Fe4CrTi3S8 (P-3m1, trigonal) by RPBE (remark: doubtful: it includes the strain energy of another functional's geometry) -> energy of mixing from TiFeS2 and CrFeS2 in the P-3m1 structure 1.868 meV/atom
Fe4Cr3TiS8 (P-3m1, trigonal) by GGA-PBE (remark: not the ground state; doubtful: the cell and its end members may not have kept one structure) -> energy of mixing from TiFeS2 and CrFeS2 in the P-3m1 structure 1.619 meV/atom
Fe2CrTiS4 (P2/m, monoclinic) by LDA (remark: doubtful: it includes the strain energy of another functional's geometry) -> energy of mixing from TiFeS2 and CrFeS2 in the P-3m1 structure -1.817 meV/atom